[MACE-MPA-0 (machine-learned potential)] Ru2CeGe2 (space group I4/mmm, #139), neutral antisite Ge on the Ru sublattice (Ge_Ru), 25-atom cell, chemical potentials of the pure elements: E_f = 1.53 eV
[optB86b-vdW] CoZr6As2 (space group P31m, #157), neutral B interstitial defect (B_i), 27-atom cell, chemical potentials of the pure elements (remark: doubtful: it includes the strain energy of another functional's geometry): E_f = 0.00 eV
[PET-OMat-S (machine-learned potential)] IrRu7Si8 (space group Fmmm, #69), neutral antisite Ir on the Si sublattice (Ir_Si) (next to 1 Ir, 7 Ru and 6 Si), 32-atom cell, chemical potentials of the pure elements: E_f = 2.30 eV
[hybrid DFT (HSE06)] Al8Pt (space group I4/mmm, #139), neutral He interstitial defect (He_i), 27-atom supercell, Al-rich conditions (remark: doubtful: it includes the strain energy of another functional's geometry): E_f = 3.83 eV
[rMS-RPBEl] Sn3InMg12 (space group P4/mmm, #123), neutral antisite Sn on the Mg sublattice (Sn_Mg) (site 3 of 5), 32-atom cell, chemical potentials of the pure elements (remark: doubtful: it includes the strain energy of another functional's geometry): E_f = 0.11 eV
[hybrid DFT (HSE06)] SnCd3Pb4Se8 (space group Pm, #6), neutral Pb vacancy (V_Pb) (site 3 of 4), 32-atom cell, chemical potentials of the pure elements (remark: doubtful: it includes the strain energy of another functional's geometry): E_f = 2.10 eV
[DFT-PBEsol] V3Mo4 (space group R-3), neutral Mo-on-V antisite, 28-atom cell, Mo-rich: E_f = -0.19 eV
[r2SCAN+D3(BJ)] BaSn2O3 (space group Pnna), neutral Sn interstitial, 24-atom cell, from the pure elements: E_f = 3.04 eV
[DFT (r2SCAN)] Ag4LaMg2Ca (space group R-3m, #166), neutral Ag vacancy (V_Ag) (14-fold site), 32-atom cell, chemical potentials of the pure elements: E_f = 0.56 eV
[DFT (r2SCAN)] Cu4Ga3AlSe8 (space group P1), neutral Al-on-Cu antisite (site 4 of 4), 32-atom cell, from the pure elements (remark: doubtful: it includes the strain energy of another functional's geometry): E_f = 2.01 eV
[r2SCAN+D3(BJ)-ATM] InZr3 (space group I4/mmm, #139), neutral Zr vacancy (V_Zr) (site 1 of 2), 36-atom supercell, Zr-rich conditions (remark: doubtful: it includes the strain energy of another functional's geometry): E_f = 2.48 eV
[SCAN+rVV10] RhMg2Ca (space group Pnma, #62), neutral antisite Mg on the Ca sublattice (Mg_Ca), 32-atom cell, chemical potentials of the pure elements (remark: doubtful: it includes the strain energy of another functional's geometry): E_f = 0.44 eV
[vdW-DF-cx] Al8CoLa2 (space group P4/mmm, #123), neutral Al vacancy (V_Al) (site 3 of 3), 33-atom cell, chemical potentials of the pure elements (remark: doubtful: it includes the strain energy of another functional's geometry): E_f = 1.99 eV
[DFT (r2SCAN)] V4CrMn (space group P4/mmm), neutral V vacancy (next to 1 Cr, 4 Mn and 9 V), 24-atom cell, from the pure elements: E_f = 4.00 eV
[AM05] ZnSnBaSb2 (space group Cc, #9), neutral Ba vacancy (V_Ba), 30-atom cell, chemical potentials of the pure elements (remark: doubtful: it includes the strain energy of another functional's geometry): E_f = 3.07 eV
[PET-OMat-S (machine-learned potential)] CuCo3Ni2S8 (space group R3m), neutral Ni vacancy (6-fold site), 28-atom cell, from the pure elements: E_f = 2.66 eV